First-principles data

According to r2SCAN+rVV10, AgSeF5 (space group Pnma) has an average Bader volume per Ag atom of 17.9 Å^3, an average Bader volume per Se atom of 11.6 Å^3 and an average Bader volume per F atom of 12.9 Å^3.

At the r²SCAN level, Ca3Ni2Sn2 (space group Pbcm) shows an average Bader volume per Ca atom of 15.2 Å^3, an average Bader volume per Ni atom of 21.6 Å^3 and an average Bader volume per Sn atom of 37.0 Å^3.

At the r²SCAN level, C3Cr2Y2 (space group C2/m) shows an average Bader volume per Y atom of 14.6 Å^3, an average Bader volume per Cr atom of 11.0 Å^3 and an average Bader volume per C atom of 14.4 Å^3.

At the r²SCAN level, AlCSnY2 (space group P4/mmm) shows an average Bader volume per Y atom of 15.8 Å^3, an average Bader volume per Al atom of 12.4 Å^3, an average Bader volume per Sn atom of 37.1 Å^3 and an average Bader volume per C atom of 20.5 Å^3.

At the r2SCAN+U level, CaNpO6Zr (space group P-31c) shows an average Bader volume per Ca atom of 12.7 Å^3, an average Bader volume per Np atom of 14.2 Å^3, an average Bader volume per Zr atom of 10.4 Å^3 and an average Bader volume per O atom of 15.5 Å^3.

According to r²SCAN, Ni9Sc2Sn (space group P4/mmm) has an average Bader volume per Sc atom of 9.3 Å^3, an average Bader volume per Ni atom of 12.9 Å^3 and an average Bader volume per Sn atom of 14.7 Å^3.

At the r²SCAN level, Cr3Mn (space group P4/mmm) shows an average Bader volume per Cr atom of 13.4 Å^3 and an average Bader volume per Mn atom of 13.8 Å^3.

According to r²SCAN, AlIrTa (space group I4mm) has an average Bader volume per Ta atom of 16.3 Å^3, an average Bader volume per Ir atom of 21.7 Å^3 and an average Bader volume per Al atom of 7.6 Å^3.